Calculated properties

compound; symmetry; functional; plasma frequency [eV]; rms Fermi velocity [×10⁵ m/s]; resistivity times mean free path [×10⁻¹⁶ Ω m²]; lowest plasma frequency [eV]; highest plasma frequency [eV]; resistivity times mean free path along best axis [×10⁻¹⁶ Ω m²]
RaCoAm2S5; I4/mcm; r2SCAN; 0.57; 0.70; 115; 0.55; 0.61; 96.9
Mg2PdAu2; C2/m; r2SCAN; 6.15; 9.96; 13.7; 5.20; 6.61; 12.2
Sr2Rh4Sn3Bi; P-4m2; r2SCAN; 3.37; 4.21; 19.6; 2.05; 3.87; 14.8
La4IrPd; C2/c; r2SCAN; 2.70; 2.97; 21.2; 2.43; 2.95; 17.7